| Compound | Symmetry | System | Functional | Remark | Result |
|---|---|---|---|---|---|
| L10 TiGa | - | uniaxially strained by +2.4% along [001] | GGA-PBE | - | average Poisson strain -0.759 % |
| ordered AlP₀.₂₅As₀.₅Sb₀.₂₅ | Pm | - | GW (G0W0 from PBEsol) | - | theoretical lowest direct band-gap energy E_dir 1.631 eV |
| ordered Na₀.₅Li₀.₅AlO₂ | Pc | +2% (100) biaxial strain | WC | - | electron effective mass m* 0.44 mₑ |
| SbTaSe₄ | - | nanosheet | PBE+rVV10L | - | electron work function 5.18 eV |
| ordered Mg₀.₅Hg₀.₅WO₄ | P2 | - | optB88-vdW | doubtful: it includes the strain energy of another functional's geometry | heat of formation -2.28 eV per atom |
| Ni₄AlGe | Pmc2₁ | - | GGA-PBE | - | largest local magnetic moment (spin contribution) 0.000 μ_B |
| ordered Cs₀.₅Na₀.₅F | R3̄m | - | GGA-PBE | - | minimum optical phonon frequency ω_min at the Γ point (imaginary modes negative) 67.05 cm⁻¹ |
| SrPbHf2O6 | Pmm2 | - | PBE0@PBE | - | theoretical band-gap energy 5.46 eV |
| MoRhIr₂ | P3m1 | in the MoRhCo₂ lattice | vdW-DF-cx | - | DOS near EF (about ±0.2 eV) 0.733 states/eV per atom; average vF 5.364 10⁵ m/s |
| NbTiSe₃Te | P3m1 | - | LDA+SOC | - | DOS near EF (about ±0.2 eV) 0.844 states/eV per atom |
| cassiterite (SnO₂) | - | +1% (001) biaxial strain | rigid-ion Morse (force field) | - | energy relative to the unstrained structure 2.993 meV/atom; mean in-plane normal stress in the tension-positive convention 3.946 GPa |
| Li₄Fe₃CoO₈ | R3̄m | - | vdW-DF-C09 | - | DOS near EF (about ±0.4 eV) 0.663 states/eV per atom; spin polarisation near the Fermi level 0.58 %; largest local magnetic moment (spin contribution) 3.495 μ_B |